NaGdSe2 [R-3m] was studied in PBEsol0, where its largest spin moment on one atom equals 7.029 μB.

Within rev-vdW-DF2+U, Ni2CuAgC8N8 [Amm2] is found to have a largest spin moment on one atom of 0.696 μB.

Within TPSSh, InGeCrF6 [P3] (+0.75% uniaxial strain along [11-20]) is found to have a largest spin moment on one atom of 2.847 μB.

rhombohedral bismuth ferrite [R3c] (+2% biaxial strain in the (10-10) plane, other dimensions held) was studied in DFT-PBEsol, where its largest spin moment on one atom equals 3.567 μB, its energy relative to the unstrained cell equals 6.818 meV/atom and its mean in-plane stress, positive in tension equals 4.252 GPa. When unstrained BiFeO3 (R3c) is measured, the ordered moment is 3.75 μB (for Fe).

TiMnSn2O8 [Immm] was studied in DFT (LDA), where its largest spin moment on one atom equals 2.886 μB.

Within DFT (LDA), V4Se4BrCl3 [Cm] is found to have a largest spin moment on one atom of 2.302 μB.

Within EV93, Ca2LaFeO6 [Fm-3m] (remark: not the ground state) is found to have a largest spin moment on one atom of 2.494 μB.

Within DFT-r2SCAN, ZrVI6 [P-31m] (remark: not the ground state) is found to have a largest spin moment on one atom of 2.646 μB.